crystal	space group	case	method	r²SCAN adsorption energy E_ads of molecularly adsorbed CH4 [eV]
La5Si3O13	P63/m	(0001) surface	r²SCAN	-0.20
MgZnSn2As4	I-4	(110) surface	r²SCAN	-0.06
Sc2Pt2In	P42/mnm	(101) surface	r²SCAN	-0.20
ScCu4Al	F-43m	(100) surface	r²SCAN	-0.27
Cr2Ta2S7	P3	(0001) surface	r²SCAN	-0.35
MgSb2O6	P42/mnm	(110) surface	r²SCAN	-0.31
Zr3N4	I4132	(100) surface	r²SCAN	-0.18
Rh5Ge3	R-3m	(0001) surface	r²SCAN	-0.11
TiTa6V12WS38	P1	(001) surface	r²SCAN	-0.55
TaNbSi	P4/mbm	(112) surface	r²SCAN	-0.31
Co2GaSb	C2/m	(001) surface	r²SCAN	-0.55
Ca6IrCu5As6	P-62m	(11-22) surface	r²SCAN	-0.16
LuRh2B2	I4/mmm	(001) surface	r²SCAN	-0.24
Ta6V13WS38	P-3	(11-20) surface	r²SCAN	-0.08
NbNi6IrPt3ZnAl8	Imm2	(1110) surface	r²SCAN	-0.31
ThSi2	I41/amd	(100) surface	r²SCAN	-0.15